- Hf3MoC4 (I4/mmm): GGA-PBEsol bulk modulus 274 GPa
- Ca6Sc2O (Fm-3m): HSE06 bulk modulus 30 GPa
- tetragonal Cu1 Ir3 La2 Zn4 (P-4m2): GGA-PBEsol bulk modulus 123 GPa
- Li3MgO (Pm-3m): MACE-MPA-0 (machine-learned potential) bulk modulus 38 GPa
- trigonal Mo2 Nb4 Ta3 (P-3m1): MACE-MPA-0 (machine-learned potential) bulk modulus 205 GPa
- rhombohedral Ag1 Al2 Cu4 (R3m): SevenNet-0 (machine-learned potential) bulk modulus 110 GPa
- monoclinic ordered In<sub>0.5</sub>Ga<sub>0.5</sub>Bi (C2/m): PET-MAD-S 1.6 (machine-learned potential) bulk modulus 37 GPa
- cubic Fe1 Ga1 Mn1 V1 (F-43m): PET-OMat-S (machine-learned potential) bulk modulus 193 GPa
- tetragonal Fe2 Ge1 Ni9 (P4/mmm): r²SCAN bulk modulus 212 GPa
- cubic Cs2 I6 Na1 Yb1 (Fm-3m): SevenNet-0 (machine-learned potential) bulk modulus 10 GPa
- tetragonal La2 O2 P1 (I4/mmm): PET-OMat-S (machine-learned potential) bulk modulus 64 GPa
- CrGa (Pm-3m): MACE-MPA-0 (machine-learned potential) bulk modulus 103 GPa
- triclinic C<sub>18</sub>H<sub>10</sub>Te<sub>4</sub> (P-1): SevenNet-0+D3(BJ) (machine-learned potential) bulk modulus 12 GPa
- Zr3Ti2VNi2 (C2): PET-OMat-S (machine-learned potential) bulk modulus 113 GPa
- tetragonal Cs1 K1 O4 Os1 (I-4): BLYP bulk modulus 15 GPa
- tetragonal Cd1 Sn1 Te2 (P4/mmm), using the PbSnTe<sub>2</sub> cell parameters: PET-OMat-S (machine-learned potential) bulk modulus 24 GPa
- orthorhombic B1 O2 Se1 Y1 (Cmc2<sub>1</sub>): MACE-MPA-0+D3(BJ) (machine-learned potential) bulk modulus 47 GPa
- trigonal Cl6 In1 Lu1 Pb1 (P312): SevenNet-0 (machine-learned potential) bulk modulus 17 GPa
- tetragonal Ni4 Pd1 Pt3 (P4mm): GGA-PBEsol bulk modulus 242 GPa
- HfPd9Ga2 (P4/mmm): r²SCAN bulk modulus 179 GPa
- FeMoSe4 (P2/c): PET-OMat-S (machine-learned potential) bulk modulus 97 GPa
- hexagonal As1 C2 Pb1 V4 (P-6m2): r²SCAN bulk modulus 166 GPa
- rhombohedral La2 O6 Pb1 Sr1 (R-3): MACE-MPA-0 (machine-learned potential) bulk modulus 84 GPa
- tetragonal Al3 Ga1 La2 Rh4 (P-4m2): r²SCAN bulk modulus 120 GPa
- orthorhombic Ca1 Ni2 O3 (Immm): PET-OMat-S (machine-learned potential) bulk modulus 147 GPa
- tetragonal As1 Co2 (I4/mmm): GGA-PBEsol bulk modulus 206 GPa
- cubic Bi2 O7 Pb2 (Fd-3m): MACE-MPA-0 (machine-learned potential) bulk modulus 127 GPa
- tetragonal Ge1 Ta2 (I4/mmm), using the Ta<sub>2</sub>Sn cell parameters: GGA-PBEsol bulk modulus 119 GPa
- tetragonal In2 Mo1 O6 (I-42m): PET-OMAD-S (machine-learned potential) bulk modulus 141 GPa
- KBiSn2O6 (R3): r²SCAN bulk modulus 134 GPa
- monoclinic Ag2 Mg1 S2 Se2 Si1 (C2): PET-MAD-S 1.6 (machine-learned potential) bulk modulus 54 GPa
- monoclinic Be4 Cd1 S1 Te6 Zn2 (Cm): PET-MAD-S 1.6 (machine-learned potential) bulk modulus 53 GPa